* tantalum carbide (Fm-3m, cubic), vacancy-mediated Ir diffusion, Ta-site substitutional–vacancy pair, vacancy also on the Ta site: PBEsol on r²SCAN geometries (remark: not checked against measurements) solute–vacancy binding enthalpy at 0 K (positive when the pair is bound) 0.38 eV
* purple plague (Fm-3m, cubic), vacancy-mediated Ir diffusion, Al-site substitutional–vacancy pair, vacancy also on the Al site: PBEsol on r²SCAN geometries (remark: not checked against measurements) solute–vacancy binding enthalpy at 0 K (positive when the pair is bound) 1.35 eV
* titanium silicon carbide (P63/mmc, hexagonal), vacancy-mediated Os diffusion, Si-site substitutional–vacancy pair, vacancy also on the Si site: PBEsol on r²SCAN geometries (remark: not checked against measurements; the host rearranges differently round the pair and the lone vacancy) solute–vacancy binding enthalpy at 0 K (positive when the pair is bound) 0.07 eV
* TiTaN2 (I41/amd, tetragonal), vacancy-mediated Sb diffusion, ordered compound, not a random alloy, X_N–V_N pair (X = migrating atom): PBEsol on r²SCAN geometries (remark: not checked against measurements) solute–vacancy binding enthalpy at 0 K (positive when the pair is bound) 1.18 eV
* molybdenum disilicide (I4/mmm, tetragonal), vacancy-mediated Ga diffusion, Si-site substitutional–vacancy pair, vacancy also on the Si site: optB86b-vdW on r²SCAN geometries (remark: not checked against measurements; may not be converged with the cell's size) solute–vacancy binding enthalpy at 0 K (positive when the pair is bound) -0.12 eV
* zirconium disilicide (Cmcm, orthorhombic), vacancy-mediated Co diffusion, replacing Zr, paired with a vacancy on the Zr sublattice, axis lengths c < a < b: optB86b-vdW on r²SCAN geometries (remark: not checked against measurements) solute–vacancy binding enthalpy at 0 K (positive when the pair is bound) 0.66 eV
* tantalum nitride (P-62m, hexagonal), vacancy-mediated Os diffusion, Ta-site substitutional–vacancy pair, vacancy also on the Ta site: r2SCAN meta-GGA (remark: not checked against measurements; may not be converged with the cell's size) solute–vacancy binding enthalpy at 0 K (positive when the pair is bound) 0.30 eV
* ZrC (Fm-3m), K migration by the vacancy mechanism, on Zr's site, paired with a vacancy of Zr: r2SCAN meta-GGA (remark: not checked against measurements) solute–vacancy binding enthalpy at 0 K (positive when the pair is bound) 4.14 eV
* divanadium nitride (P-31m, trigonal), vacancy-mediated Rh diffusion, V-site substitutional–vacancy pair, vacancy also on the V site: PBEsol on r²SCAN geometries (remark: not checked against measurements) solute–vacancy binding enthalpy at 0 K (positive when the pair is bound) 0.46 eV
* titanium diboride (P6/mmm, hexagonal), vacancy-mediated Y diffusion, Ti-site substitutional–vacancy pair, vacancy also on the Ti site: PBEsol on r²SCAN geometries (remark: not checked against measurements; may not be converged with the cell's size) solute–vacancy binding enthalpy at 0 K (positive when the pair is bound) -0.11 eV
* OsAl (Pm-3m, cubic), vacancy-mediated Co diffusion, Os-site substitutional–vacancy pair, vacancy also on the Os site: optB86b-vdW on r²SCAN geometries (remark: not checked against measurements) solute–vacancy binding enthalpy at 0 K (positive when the pair is bound) 0.06 eV
* IrAl (Pm-3m, cubic), vacancy-mediated Ag diffusion, Al-site substitutional–vacancy pair, vacancy also on the Al site: RPBE on r²SCAN geometries (remark: not checked against measurements; may not be converged with the cell's size) solute–vacancy binding enthalpy at 0 K (positive when the pair is bound) -0.23 eV